[r²SCAN + T-matrix and Boltzmann transport] β-Si3N4 in P63/m, P on N's site, 6h N site, neutral, P relaxed off the site, 1e20 defects/cm³, averaged over directions (remark: this method missed its lab check; may not be converged in the phonon mesh; this method makes the pure crystal's conductivity far too high): lattice thermal conductivity (T = 300 K, boundary mean free path Λ_b = 20 nm) = 18.8 W/m-K, lattice thermal conductivity (T = 300 K, boundary mean free path Λ_b = 100 nm) = 37.4 W/m-K, lattice thermal conductivity (T = 300 K, boundary mean free path Λ_b = 1000 nm) = 66.9 W/m-K
[PBEsol (partly with r²SCAN force constants) + T-matrix and Boltzmann transport] 3C-SiC in F4̄3m, point defect Cd_Si, 1E20 defects/cc, defect charge -2, free-carrier scattering off (remark: the same calculation in r2SCAN missed its lab check on dopants that give free carriers; may not be converged in the phonon mesh; from a small supercell, whose images affect the defect strongly): lattice thermal conductivity at 300 K with defect scattering from the mass difference only = 199 W/m-K
[r²SCAN + T-matrix and Boltzmann transport] ZB GaAs, point defect P_Ga, +1 charge state with 1 unpaired e⁻, excluding scattering by free carriers (remark: this method missed its lab check on dopants that give free carriers; the defect's scattering is probably a little low; leaves out scattering by the defect's spin or reorientation): κ_ph (T = 300 K, n_def = 1 × 10¹⁷ cm⁻³) = 42.4 W/m-K, phonon heat conductivity for 1 × 10¹⁸ defects per cubic centimetre at 300 K = 40.8 W/m-K, 300 K lattice thermal conductivity at a defect density of 1E19 cm-3 = 32.8 W/m-K, κ_latt(300 K) at a defect concentration of 1×10²⁰ cm⁻³ = 17.5 W/m-K, lattice thermal conductivity κ_L (300 K, 1e21 defects/cm³) = 5.69 W/m-K
[HSE06 (partly with r²SCAN force constants) + T-matrix and Boltzmann transport] MgO in Fm-3m, Br on O's site, charge +1, no free-carrier scattering, 1e20 defects/cm³ (remark: the same calculation in r2SCAN missed its lab check on dopants that give free carriers; the defect's scattering is probably a little low): lattice thermal conductivity (T = 300 K, boundary mean free path Λ_b = 20 nm) = 15.2 W/m-K, lattice thermal conductivity (T = 300 K, boundary mean free path Λ_b = 100 nm) = 22.8 W/m-K, lattice thermal conductivity (T = 300 K, boundary mean free path Λ_b = 1000 nm) = 30.5 W/m-K